Compound	Space group	System	Functional	Remark	Defect formation energy [eV]
Sc7YN8	Fm-3m	point defect V_Sc (q = 0) (site 1 of 2), 32-site supercell, all Δμ = 0 relative to the elemental phases	optB88-vdW	doubtful: it includes the strain energy of another functional's geometry	9.19
Cs2V5O13	I4mm	neutral O vacancy (site 1 of 4), 40-atom cell, from the pure elements	DFT (r2SCAN)	-	4.16
CoS2O6F2	P-3	neutral S interstitial, 33-atom cell, from the pure elements	r2SCAN+rVV10	-	2.02
Al2Ga5As7	I-4m2	point defect V_As (q = 0) (site 1 of 4), 28-site supercell, all Δμ = 0 relative to the elemental phases	PET-OMAD-S (machine-learned potential)	-	2.61
InBa3Sb2O9	P-3m1	point defect V_Ba (q = 0) (site 1 of 2), 45-site supercell, all Δμ = 0 relative to the elemental phases	SCAN	doubtful: it includes the strain energy of another functional's geometry	5.39
TlK2Cl3	Immm	point defect Tl_K (q = 0), 30-site supercell, all Δμ = 0 relative to the elemental phases	DFT (r2SCAN)	-	2.13
TaSnPtS6	-	neutral S vacancy (next to 1 Pt and 2 Sn) in a sheet, 27-atom cell, from the pure elements	TM	doubtful: it includes the strain energy of another functional's geometry	0.49
Ga2ZnAuSr	I-4m2	point defect V_Ga (q = 0), 25-site supercell, all Δμ = 0 relative to the elemental phases	DFT (r2SCAN)	-	1.21
TlYP2Se6	P21	point defect V_Se (q = 0) (site 5 of 6), 40-site supercell, all Δμ = 0 relative to the elemental phases	DFT (r2SCAN)	-	1.37
La2Ir4Sn3Ge	P-4m2	neutral Ir vacancy (site 3 of 3), 30-atom cell, from the pure elements	optB88-vdW	doubtful: it includes the strain energy of another functional's geometry	-0.11
TaZrHf2S8	P2/m	point defect V_S (q = 0) (site 3 of 4), 24-site supercell, all Δμ = 0 relative to the elemental phases	MACE-MPA-0 (machine-learned potential)	doubtful: it includes the strain energy of another functional's geometry	3.46
Al2ZnPdSc4	R-3m	point defect Zn_Sc (q = 0) (next to 4 Al, 3 Pd and 1 Zn), 32-site supercell, all Δμ = 0 relative to the elemental phases	DFT (r2SCAN)	-	0.82
K4PtP2	R-3m	neutral P vacancy, 28-atom cell, from the pure elements	DFT-PBEsol	-	1.84
Al6PtBa	P4/mmm	point defect V_Ba (q = 0), 32-site supercell, all Δμ = 0 relative to the elemental phases	PET-OMAD-S (machine-learned potential)	-	2.79
ordered Hf0.5Zr0.25Ti0.25S2	P3m1	point defect V_S (q = 0) (site 8 of 8), 36-site supercell, all Δμ = 0 relative to the elemental phases	DFT (LDA)	doubtful: it includes the strain energy of another functional's geometry	4.01
Ta2Hf3S2Se8	Cm	point defect V_Hf (q = 0) (site 3 of 3), 30-site supercell, all Δμ = 0 relative to the elemental phases	r2SCAN+D3(BJ)	-	5.61
Sn2ZrHf2Se10	P-1	point defect V_Se (q = 0) (next to 1 Sn and 2 Zr), 30-site supercell, all Δμ = 0 relative to the elemental phases	rVV10	-	1.29
Al6GaP3As4	P-1	point defect V_As (q = 0) (next to 4 Al and 2 Ga), 28-site supercell, all Δμ = 0 relative to the elemental phases	DFT (r2SCAN)	-	0.44
HgTeSe2	C2/m	point defect Hg_Te (q = 0), 36-site supercell, all Δμ = 0 relative to the elemental phases	rVV10	-	-0.02
AuV4C2S	P-6m2	point defect Vac_S (q = 0), 32-site supercell, all Δμ = 0 relative to the elemental phases	hybrid DFT (HSE06)	doubtful: it includes the strain energy of another functional's geometry	2.11
Pd8Fe	I4/mmm	point defect V_Pd (q = 0) (next to 1 Fe and 11 Pd), supercell size: 27 atoms, chemical potential limit: Fe-rich	DFT-PBEsol	-	1.63
SrFrF3	Pm-3m	point defect V_F (q = 0), 35-site supercell, all Δμ = 0 relative to the elemental phases	hybrid DFT (HSE06)	doubtful: it includes the strain energy of another functional's geometry	6.38
MgBa2P2	Cmc21	point defect V_Ba (q = 0) (9-fold site), 30-site supercell, all Δμ = 0 relative to the elemental phases	MACE-MPA-0+D3(BJ) (machine-learned potential)	-	3.73
SnNiZr4	P4/mcc	point defect V_Ni (q = 0), 24-site supercell, all Δμ = 0 relative to the elemental phases	DFT (r2SCAN)	-	2.03